CsBaCl3 (P4/mbm) by PET-OMat-S+D3(BJ) (machine-learned potential) => cell volume per atom 40.0 Å³/atom
Mg3PtZn2 (P4/mmm) by r2SCAN => cell volume per atom 16.7 Å³/atom
In3Sc2Y (P4/mmm) by PBEsol => minimum optical phonon frequency ω_min at the Γ point (imaginary modes negative) 79.90 cm-1, ab-plane electron-phonon resistivity at 300 K 36.92 uOhm cm, phonon-limited electrical resistivity ρc at 300 K 50.54 uOhm cm, λep 0.216, mean free path le of conduction electrons at 300 K 7.299 nm
B2PSb (R3m), -1% axial strain in the [11-20] direction by r2SCAN => lattice parameter a 3.470 Å, cell length c 34.10 Å, ρ_calc 4.915 g cm⁻³, mean nearest-neighbor separation 2.047 Å, smallest first-neighbour distance of antimony 2.167 Å, longest Sb bond length in the first coordination shell 2.293 Å
LaPtGe2Sn (I4mm) by HSE06 (remark: without LO-TO splitting) => ω_max(Γ) 223 cm-1
Mo2TaW3 (Cmm2) by r2SCAN => electronic DOS in a window of about ±0.2 eV centered on the Fermi energy 0.421 states/eV per atom, free-carrier plasma energy averaged over all directions 6.628 eV, ρ × λ (directional average) 9.531 10⁻¹⁶ Ω m²
As2Ga3P (P3m1) by r2SCAN => computed band gap Eg 1.30 eV
Li2MgPbSe4 (I-4) by PBEsol (remark: doubtful) => static dielectric constant ε0 10.2
Ge3SiTa4Ti4 (Amm2) by PBEsol (remark: without LO-TO splitting) => ω_max(Γ) 370 cm-1
AsGa4P2Sb (P3m1), -2% axial strain in the [1-100] direction by HSE06 => computed smallest direct gap 0.228 eV
Al5IrRh4 (P4/mmm) by mBEEF (remark: doubtful: it includes the strain energy of another functional's geometry) => E_f -1.26 eV/atom
MgSeTe4Zn4 (Imm2) by r2SCAN => lattice parameter a 4.308 Å, length of lattice vector b 4.310 Å, cell length c 30.50 Å, ρ_calc 5.132 g cm⁻³, mean nearest-neighbor separation 2.617 Å
Hg2PbS5SeZn3 (Cm) by PBEsol => K0 53 GPa
Al4NbTi (Amm2) by PBEsol => minimum optical phonon frequency ω_min at the Γ point (imaginary modes negative) 193.4 cm-1, λep 0.256, mean free path le of conduction electrons at 300 K 10.01 nm
Ca4F4STe (C2/m), in the unit cell of Ca4SeSF4 by PBEsol (remark: without LO-TO splitting) => ω_max(Γ) 343 cm-1
CoFeNi4 (Pmm2) by HSE06 => electronic DOS in a window of about ±0.4 eV centered on the Fermi energy 0.390 states/eV per atom, electron spin polarization in an energy window around EF -45.38 %, largest atomic spin magnetic moment 3.358 Bohr magnetons
AlGa2PSb2 (P3m1), +1.5% axial strain in the [1-100] direction by r2SCAN => mean lateral strain ε_lat -0.337 %
φ-AgIn2 (I4/mcm), -4.5% biaxial (110) strain at constant perpendicular cell length by HISS => computed band gap Eg 0.00 eV; vs experiment: unstrained AgIn2 (C16, I4/mcm): band gap 0 eV (a metal, no gap)
vanadium mononitride (VN) (P-62m) by SevenNet-0 (machine-learned potential) => minimum optical phonon frequency ω_min at the Γ point (imaginary modes negative) -123.2 cm-1
Pb3STe2 (Imm2), on the lattice of Hg3STe2 by PBEsol (remark: doubtful: the cells may differ in a second way, such as a distortion that only some of them made, so their differences needn't come from the stated change; without LO-TO splitting) => ω_max(Γ) 238 cm-1
BC3Ti4 (Cm) by r2SCAN => electronic DOS in a window of about ±0.4 eV centered on the Fermi energy 0.335 states/eV per atom, highest Gamma-point phonon wavenumber of the calculated cell 686.5 cm-1
RuSi2 (P4/mmm) by HSE06 => computed band gap Eg 0.00 eV
BaMn2OP2 (P4/mmm) by SevenNet-l3i5 (machine-learned potential) => K0 101 GPa
MgPbF6 (Fm-3m) by HSE06 => computed smallest direct gap 5.218 eV
palladium (Pd) (Fm-3m) by rSCAN => electronic DOS in a window of about ±0.2 eV centered on the Fermi energy 2.165 states/eV per atom, average vF 2.926 10⁵ m/s, free-carrier plasma energy averaged over all directions 7.280 eV, ρ × λ (directional average) 4.452 10⁻¹⁶ Ω m²; vs experiment: plasma energy 6.5 eV (crystalline, Drude fit)
TaVMoRu (F-43m) by r2SCAN => bulk resistivity at room temperature 18.4 uOhm cm
Al2GaGeLa2 (P-6m2) by PET-OMat-S (machine-learned potential) => polycrystalline shear modulus in the Voigt-Reuss-Hill approximation 53.06 GPa, Hill-averaged Young's modulus 126.1 GPa, elastic constant C11 144.8 GPa, elastic constant C12 41.47 GPa, elastic constant C13 34.55 GPa, elastic constant C33 104.1 GPa
Al5As3P2 (I-4m2) by r2SCAN+D4 => minimum optical phonon frequency ω_min at the Γ point (imaginary modes negative) 81.72 cm-1, average high-frequency dielectric constant 7.821, n_avg (long-wavelength limit, mean over directions) 2.797
Cu6In2N (Fm-3m) by LDA => minimum optical phonon frequency ω_min at the Γ point (imaginary modes negative) 56.93 cm-1
potassium azide (KN3) (R-3m) by r2SCAN => computed band gap Eg 4.71 eV
β-MnNi, +1.5% axial strain in the [111] direction by WC => electronic DOS in a window of about ±0.2 eV centered on the Fermi energy 0.784 states/eV per atom, average vF 3.242 10⁵ m/s, electron spin polarization in an energy window around EF -61.64 %, largest atomic spin magnetic moment 3.486 Bohr magnetons
F3Li3MoO3 (R3) by r2SCAN+D3(BJ)-ATM => minimum optical phonon frequency ω_min at the Γ point (imaginary modes negative) 166.6 cm-1, average high-frequency dielectric constant 2.866, n_avg (long-wavelength limit, mean over directions) 1.693, optical anisotropy Δn (ne − no) -0.137